Simulation summary

Task: estimate the DFT (r2SCAN) result for a (10-10) film of Zr3Mn3Ge2Si (about 11 Å thick (on the ordered crystal's own axes), with Pb for the outermost Ge).
Answer: magnetic moment 0.80 Bohr magnetons per atom

Task: estimate the HISS result for the (100) surface of Pd7SnGe2 (space group I4/mmm) (4.0 Å film).
Answer: calculated band gap Eg 0.00 eV

Task: estimate the DFT (r2SCAN) result for the Cl_O defect (site 1 of 4) in SrSnO3 (strontium stannate) (space group C2221) (1-in-24 replacement).
Answer: mean distance between the dopant and its 2 nearest neighbours 2.566 Å and per-atom volume change ΔV/V0 6.337 %

Q: What does HSE12s give for the Sn_Ga defect in AgGa2AsSe2 (space group I-4m2) (1-in-10 replacement) (remark: doubtful: a hybrid seldom loses a moment, so this one has probably kept a false state from its start)?
A: The calculated widest band gap in the vicinity of the Fermi level is 0.676 eV, the calculated occupied-unoccupied gap is 0.000 eV, the total spin magnetic moment of the cell is 0.000 Bohr magnetons and the maximum site-projected spin moment is 0.000 Bohr magnetons.

Q: What does HISS give for NaSnF2Cl (110) (space group P21/m) (10.0 Å thick film)?
A: The calculated band gap Eg is 5.08 eV.

Task: estimate the hybrid DFT (HSE06) result for TiMo3Ga2C2 (space group P3m1) (remark: doubtful: it includes the strain energy of another functional's geometry).
Answer: formation energy from the elements -0.38 eV atom⁻¹

Task: estimate the DFT (r2SCAN) result for the (010) surface of Sc4CP2 (space group Pbam) (5.2 Å film).
Answer: workfunction 3.00 eV

Task: estimate the hybrid DFT (HSE06) result for Cd3HgSeS3 (space group Amm2).
Answer: calculated band gap Eg 1.28 eV